Calculated properties

Cs₂PdAu₂ (space group #63) / r2SCAN+rVV10 / net spin moment 0.0 μB/atom
Ni10Co5O16 (space group R-3m) / r2SCANh / volume per atom 9 Å³ per atom
K₅Cu₁₀Mg₂Sb₄Se₂F₇ (space group #139) / r²SCAN / modulus of rigidity (G) 31 GPa / Young's modulus 80 GPa
Tl2TiO5 (space group Pnma) / HSE / computed bandgap energy 1.8 eV
HgSn₇S₈ (space group #26) / HSE / computed bandgap energy 1.3 eV
TiTaNbC3 (space group Imm2) / r²SCAN / net spin moment 0.0 μB/atom
ordered Ga₀.₅Al₀.₅Te (space group #160) / r²SCAN / volume per atom 32 Å³ per atom
Th₂CdZnAs₂N₂ (space group #129) / r2SCAN+rVV10 / ρ 8.77 g/cm3 / energy above the lowest-energy combination of other phases 4 meV atom⁻¹ / cohesive energy E_c 5.23 eV per atom
Ca₉Ge₂S₈ (space group #3) / r²SCAN / ρ 2.72 g/cm3 / energy above the lowest-energy combination of other phases 109 meV atom⁻¹ / cohesive energy E_c 4.69 eV per atom
stolzite (lead(II) tungstate) / r²SCAN / ρ 8.36 g/cm3 / energy above the lowest-energy combination of other phases -66 meV atom⁻¹ / cohesive energy E_c 5.78 eV per atom [experiment: density 8.46 g/cm³ (given as specific gravity)]
MgAl2O4 (space group Cmm2) / HSE / formation energy -3.1 eV per atom [experiment: MgAl2O4 (spinel, Fd-3m): formation enthalpy -552.8 kcal/mol (298 K)]
BaSc10In8Hf2Se24 (space group R-3m), no spin / r2SCAN+rVV10 / volume per atom 26 Å³ per atom